At the hybrid DFT (HSE06) level, a neutral sodium monovacancy (V_Na) in rhombohedral CsNaTlBi intermetallic [R3m, no. 160] (supercell size: 32 atoms, reference: pure elements) (remark: doubtful: it includes the strain energy of another functional's geometry) shows a ΔE_f of 1.17 eV.